| compound | space group | method | result |
|---|---|---|---|
| HfAu | P4/nmm | PET-MAD-S 1.6 (machine-learned potential) | volume 19.3 Å³ per atom |
| Al$_3$In$_2$P$_5$ | C2 | hybrid DFT (HSE06) | calculated smallest direct gap 2.837 eV |